reaction SiH3CH3* → CH3* + SiH3* on Si-terminated tetragonal MoSi2(112) precovered with 4.0 PF3 per nm², periodic surface cell of 1.24 square nanometres
functional: rev-vdW-DF2
remark: this method missed its lab check on clean surfaces' barriers; the surface itself rearranges; the layer rearranges into a lower form than its reference; the layer has a lower arrangement that the search missed; counts from the reactant's rearranged layer; the top may be too high, as its layer is in a higher form than the reactant's; the search may have missed a lower arrangement of the layer; only an estimate, as no saddle converged
activation energy from the adsorbed reactant: 2.09 eV